Simulation summary

According to transition-state theory on RPBE, an isolated Sb adatom at a close-packed step edge of Ni(100) (remark: the same calculation in r2SCAN+rVV10 missed its lab check on barriers) has a ledge-diffusion hop rate per path along the step bottom at 25 °C of 2e+06 s⁻¹, a ledge-diffusion hop rate per path along the step bottom at 100 °C of 3.4e+07 s⁻¹, a ledge-diffusion hop rate per path along the step bottom at 250 °C of 8.3e+08 s⁻¹ and a ledge-diffusion hop rate per path along the step bottom at 400 °C of 4.9e+09 s⁻¹.
At the HISS level, a rhenium-for-magnesium substitution (Re_Mg) in cubic MgO [Fm3̄m] (total magnetic moment 2 μB for q = +1 and 1 μB for q = 0) (remark: such values missed their lab check) shows an Eem for electron capture at q = +1 (vertical, if radiative) of 1.22 eV, a vertical photoionization energy for electron emission from charge state 0 of 3.77 eV, a vertical optical emission energy, defect to valence band, charge 0 before capture of 4.04 eV and a Franck-Condon photoionization energy for hole release from charge +1 of 6.59 eV.
According to r2SCAN, tungsten impurity on a carbon site at a pure-edge Lomer dislocation in cubic C [Fd3̄m] (Burgers vector 1/2⟨110⟩, line along ⟨110⟩, glide plane (001), core structure: 5/7 ring, one defect per 10.1 Å of line) (remark: this method missed its lab check in Si; the crystal between the cell's cores is strongly sheared) has an Eb to the dislocation (q = 0, Eb > 0 attractive) of 7.89 eV, an Eb to the dislocation (q = +1, Eb > 0 attractive) of 8.05 eV and an Eb to the dislocation (q = -1, Eb > 0 attractive) of 9.32 eV.
According to ωB97M-V/C-PCM//B3LYP-D4, the aqueous cleavage of the Ge-O bond of Ge(GeH3)3-OH (a cluster model of germanium) by OH⁻ (3 extra explicit H2O, [etchant] = 1 M, associative pathway) (remark: this method missed its lab check; the change with temperature is unreliable; rough, as its top isn't a saddle) has a per-bond log10 TST rate (rate in s⁻¹) for 1 M etchant at T = 80 °C of 4.7.